Calculations on a (101)-oriented surface of ScY3Mg2 (space group P4/mmm) (film 3.5 angstroms in thickness) with r2SCAN yield a mean nearest-neighbour distance of 3.256 angstrom, a film thickness t from the outermost nuclear positions of 2.716 angstrom and a shortest nearest-neighbor distance of 3.121 angstrom.

With r2SCAN, we obtain for the (010) surface of Sc2CoSi2 (space group C2/m) (3.9 Å film) a mean nearest-neighbour distance of 2.395 angstrom, a film thickness t from the outermost nuclear positions of 2.548 angstrom and a shortest nearest-neighbor distance of 2.234 angstrom.

With HSE06, we obtain for a (001)-oriented surface of CdNa2SiSe4 (space group I-42m) (film 9.9 angstroms in thickness) a mean nearest-neighbour distance of 2.521 angstrom, a film thickness t from the outermost nuclear positions of 9.472 angstrom and a shortest nearest-neighbor distance of 2.267 angstrom.

Calculations on a (11-20)-oriented surface of BiIr2O6 (space group P-31m) (film 5.3 angstroms in thickness) with r2SCAN (remark: not the ground state) yield a mean nearest-neighbour distance of 1.941 angstrom, a film thickness t from the outermost nuclear positions of 4.591 angstrom and a shortest nearest-neighbor distance of 1.878 angstrom.

Calculations on a (110)-oriented surface of L21 AlFe2Ti (film 4.1 angstroms in thickness) with PBEsol (remark: doubtful) yield a mean nearest-neighbour distance of 2.323 angstrom, a film thickness t from the outermost nuclear positions of 2.518 angstrom and a shortest nearest-neighbor distance of 2.279 angstrom.

Calculations on a (100)-oriented surface of InAgS2 (space group Pmn2_1) (film 4.1 angstroms in thickness) with r2SCAN yield a mean nearest-neighbour distance of 2.398 angstrom, a film thickness t from the outermost nuclear positions of 3.086 angstrom and a shortest nearest-neighbor distance of 2.374 angstrom.

Calculations on a (010)-oriented surface of InCdLiSe3 (space group Cm) (film 6.3 angstroms in thickness) with HSE06 yield a mean nearest-neighbour distance of 2.525 angstrom, a film thickness t from the outermost nuclear positions of 4.611 angstrom and a shortest nearest-neighbor distance of 2.488 angstrom.

Calculations on a (100)-oriented surface of Sr2Sb2Te (space group I4/mmm) (film 6.4 angstroms in thickness) with r2SCAN yield a mean nearest-neighbour distance of 3.167 angstrom, a film thickness t from the outermost nuclear positions of 4.583 angstrom and a shortest nearest-neighbor distance of 2.819 angstrom.

With PBEsol, we obtain for a (110)-oriented surface of Ge4C (space group C2/m) (film 14.4 angstroms in thickness) a mean nearest-neighbour distance of 2.070 angstrom, a film thickness t from the outermost nuclear positions of 12.90 angstrom and a shortest nearest-neighbor distance of 1.870 angstrom.

Calculations on a (001)-oriented surface of SnRu5Sc6 (space group Immm) (film 20.3 angstroms in thickness) with r2SCAN yield a mean nearest-neighbour distance of 2.739 angstrom, a film thickness t from the outermost nuclear positions of 18.44 angstrom and a shortest nearest-neighbor distance of 2.649 angstrom.

With r2SCAN, we obtain for a (010)-oriented surface of CrTi2HfC4 (space group C2/m) (film 4.6 angstroms in thickness) a mean nearest-neighbour distance of 1.997 angstrom, a film thickness t from the outermost nuclear positions of 3.236 angstrom and a shortest nearest-neighbor distance of 1.843 angstrom.

Calculations on a (11-20)-oriented surface of CdPb4STe4 (space group R-3m) (film 6.6 angstroms in thickness) with HSE06 yield a mean nearest-neighbour distance of 2.858 angstrom, a film thickness t from the outermost nuclear positions of 4.724 angstrom and a shortest nearest-neighbor distance of 2.674 angstrom.

Calculations on the (11-20) surface of BaIrGa2 (space group R-3m) (8.6 Å film) with r2SCAN yield a mean nearest-neighbour distance of 2.706 angstrom, a film thickness t from the outermost nuclear positions of 7.184 angstrom and a shortest nearest-neighbor distance of 2.453 angstrom.

With HSE06, we obtain for a (100)-oriented surface of Ti2PbO5 (space group Pmmn) (film 7.4 angstroms in thickness) a mean nearest-neighbour distance of 1.842 angstrom, a film thickness t from the outermost nuclear positions of 5.803 angstrom and a shortest nearest-neighbor distance of 1.690 angstrom.

With HSE06, we obtain for a (010)-oriented surface of Ga2InBAs4 (space group Cm) (film 3.9 angstroms in thickness) a mean nearest-neighbour distance of 2.227 angstrom, a film thickness t from the outermost nuclear positions of 3.171 angstrom and a shortest nearest-neighbor distance of 1.978 angstrom.

With r2SCAN, we obtain for a (100)-oriented surface of Al2InZr (space group I-4m2) (film 4.0 angstroms in thickness) a mean nearest-neighbour distance of 2.739 angstrom, a film thickness t from the outermost nuclear positions of 2.897 angstrom and a shortest nearest-neighbor distance of 2.661 angstrom.

With PBEsol, we obtain for a (110) film of Co2Pt (about 7 Å thick ({100} on the underlying cubic axes), with Ni for the outermost Co) a mean nearest-neighbour distance of 2.417 angstrom, a z_max − z_min of the atomic positions of 5.602 angstrom and a minimum distance d_min from a substitution site to any atom in the rest of the slab of 2.341 angstrom.

With PBEsol, we obtain for a (0001) film of Pt2In3 (about 11 Å thick, with Ga for the outermost In) a mean nearest-neighbour distance of 2.698 angstrom, a z_max − z_min of the atomic positions of 8.912 angstrom and a minimum distance d_min from a substitution site to any atom in the rest of the slab of 2.653 angstrom.

With PBEsol, we obtain for a (001) surface slab of Ni3P (around 10 angstroms thick, outermost nickel swapped out for platinum) a mean nearest-neighbour distance of 2.223 angstrom, a z_max − z_min of the atomic positions of 9.105 angstrom and a minimum distance d_min from a substitution site to any atom in the rest of the slab of 2.300 angstrom.

With HSE06, we obtain for the (100) surface of K2CdCl4 (space group C2/m) (5.7 Å film) a mean nearest-neighbour distance of 2.765 angstrom, a film thickness t from the outermost nuclear positions of 3.414 angstrom and a shortest nearest-neighbor distance of 2.659 angstrom.

With r2SCAN, we obtain for a (100)-oriented surface of Ni4Co3Mo (space group I4/mmm) (film 8.7 angstroms in thickness) a mean nearest-neighbour distance of 2.439 angstrom, a film thickness t from the outermost nuclear positions of 7.325 angstrom and a shortest nearest-neighbor distance of 2.402 angstrom.

Calculations on a (11-20)-oriented surface of Al4CoRhRu2 (space group R3m) (film 8.3 angstroms in thickness) with PBEsol yield a mean nearest-neighbour distance of 2.503 angstrom, a film thickness t from the outermost nuclear positions of 6.293 angstrom and a shortest nearest-neighbor distance of 2.451 angstrom.

With r2SCAN, we obtain for a (11-20)-oriented surface of PtSrO3 (space group R-3) (film 8.3 angstroms in thickness) a mean nearest-neighbour distance of 2.064 angstrom, a film thickness t from the outermost nuclear positions of 7.468 angstrom and a shortest nearest-neighbor distance of 1.869 angstrom.

With HSE06, we obtain for a (110)-oriented surface of RhNaRb2F6 (space group Fm-3m) (film 6.0 angstroms in thickness) a mean nearest-neighbour distance of 2.149 angstrom, a film thickness t from the outermost nuclear positions of 5.403 angstrom and a shortest nearest-neighbor distance of 1.937 angstrom.